Simulation summary

crystal & symmetry & system & method & work function [eV] \\
\hline
BaCu2Sb2 & P4/nmm & (100) surface, 4.6 Å film & r2SCAN+SOC & 3.6 \\
CaNi$_{2}$In$_{2}$(110) surface & C2/m & 11.1 Å film & HSE06 & 4.1 \\
PdZn$_{8}$(110) surface & I4/mmm & 11.5 Å film & BEEF-vdW & 4.5 \\
ZrNCl & - & carbon substitutional on nitrogen (CN) in a sheet, 1 in 8 & r2SCAN+rVV10 & 6.9 \\